First-principles data

- Hf₃Nb₃Ir₂ in Pmm2: r²SCAN+D3(BJ)-ATM+SOC mean density of states in a window of roughly ±0.2 eV centred on E_F 0.791 states/eV per atom
- Ta₂MoSe₄Te₂ in P3m1, under biaxial strain of +1.5% in the (0001) plane: MVS mean density of states in a window of roughly ±0.2 eV centred on E_F 0.631 states/eV per atom
- SrAg3Al2 in P6/mmm, -3% uniaxial strain along [0001]: r²SCAN+rVV10 mean density of states in a window of roughly ±0.2 eV centred on E_F 0.471 states/eV per atom, uniaxial stress σ (positive in tension) -1.923 GPa
- PrLi₂In in Fm3̄m: r²SCAN mean density of states in a window of roughly ±0.2 eV centred on E_F 2.147 states/eV per atom, Fermi velocity averaged over the Fermi surface 0.530 10⁵ m/s, spin polarization near E_F 87.65 %, highest spin moment of any atom 2.073 μ_B
- MgPd₂Ag in P4/mmm: PBEsol mean density of states in a window of roughly ±0.2 eV centred on E_F 0.352 states/eV per atom, Fermi velocity averaged over the Fermi surface 6.400 10⁵ m/s, shear modulus (VRH average) 47.54 GPa, VRH Young's modulus 127.4 GPa, single-crystal elastic constant C11 178.9 GPa, single-crystal elastic constant C12 90.28 GPa
- FeIr4Cd3 in P4/mmm: WC mean density of states in a window of roughly ±0.2 eV centred on E_F 0.808 states/eV per atom, spin polarization near E_F 22.37 %, highest spin moment of any atom 3.107 μ_B
- MnCu₅As in P4/mmm: SCAN+rVV10 mean density of states in a window of roughly ±0.2 eV centred on E_F 0.428 states/eV per atom, spin polarization near E_F -14.70 %, highest spin moment of any atom 4.094 μ_B
- Pt2Mo-type VNi2 in Immm, +1.5% shear strain between [010] and [100]: HSE06 mean density of states in a window of roughly ±0.2 eV centred on E_F 0.601 states/eV per atom, Fermi velocity averaged over the Fermi surface 5.015 10⁵ m/s, energy relative to the unstrained structure 0.987 meV per atom, τ 1.909 GPa
- Pb2Zn3SeTe4 in Immm: r²SCAN mean density of states in a window of roughly ±0.2 eV centred on E_F 0.267 states/eV per atom
- CsRbNbCl₄Br₂ in I4̄m2: LDA mean density of states in a window of roughly ±0.2 eV centred on E_F 1.160 states/eV per atom
- Ba₂PtO₂F₂ in I4/mmm: r²SCAN+SOC mean density of states in a window of roughly ±0.2 eV centred on E_F 0.220 states/eV per atom
- PbHg₂SnS₄ in Pmmm: HSE06 mean density of states in a window of roughly ±0.2 eV centred on E_F 0.146 states/eV per atom
- WAl₅ in R32, under biaxial strain of +1% in the (101̄0) plane: r²SCAN mean density of states in a window of roughly ±0.2 eV centred on E_F 0.257 states/eV per atom, energy relative to the unstrained structure 2.858 meV per atom, mean biaxial stress (tension positive) 3.034 GPa
- Ca₆Fe₂O in Fm3̄m: r²SCAN (remark: doubtful: the run may have ended in a false, metastable or unconverged electronic or spin state) mean density of states in a window of roughly ±0.2 eV centred on E_F 1.467 states/eV per atom, spin polarization near E_F -65.64 %, highest spin moment of any atom 3.229 μ_B
- TiVCSi in P-3m1: r²SCAN mean density of states in a window of roughly ±0.2 eV centred on E_F 0.423 states/eV per atom
- Ba₂RuFeS₆ in Fm3̄m: r²SCAN mean density of states in a window of roughly ±0.2 eV centred on E_F 0.439 states/eV per atom, spin polarization near E_F -66.57 %, highest spin moment of any atom 3.554 μ_B
- Sb₃Te₄ in R3̄m, in the Sb₃Se₄ lattice: r²SCAN+D4 mean density of states in a window of roughly ±0.2 eV centred on E_F 0.459 states/eV per atom
- Ag₅Pd₃Al in Imm2, under biaxial strain of -1.2% in the (010) plane: r²SCAN mean density of states in a window of roughly ±0.2 eV centred on E_F 0.270 states/eV per atom, energy relative to the unstrained structure 2.312 meV per atom, mean biaxial stress (tension positive) -1.831 GPa
- W2C in P-31m: PBEsol mean density of states in a window of roughly ±0.2 eV centred on E_F 0.568 states/eV per atom
- AuVS₂ in R3̄m, at p = 10 GPa: v2-sregTM mean density of states in a window of roughly ±0.2 eV centred on E_F 0.433 states/eV per atom, Fermi velocity averaged over the Fermi surface 3.803 10⁵ m/s
- Zr₄MoN₄ in I4/m, under biaxial strain of -0.75% in the (001) plane: MS-PBEl mean density of states in a window of roughly ±0.2 eV centred on E_F 0.207 states/eV per atom, energy relative to the unstrained structure 2.973 meV per atom, mean biaxial stress (tension positive) -4.574 GPa
- Sc₅CoGa₄ in P4/mmm, under biaxial strain of -2% in the (001) plane: LDA (VWN) mean density of states in a window of roughly ±0.2 eV centred on E_F 0.502 states/eV per atom, spin polarization near E_F -2.06 %, highest spin moment of any atom 0.622 μ_B
- SrCaNi₂O₄ in I4/mmm: TASK mean density of states in a window of roughly ±0.2 eV centred on E_F 0.523 states/eV per atom, spin polarization near E_F -62.51 %, highest spin moment of any atom 0.825 μ_B
- La₂Pd₂Au₃ in C2/m: vdW-DF2 mean density of states in a window of roughly ±0.2 eV centred on E_F 0.450 states/eV per atom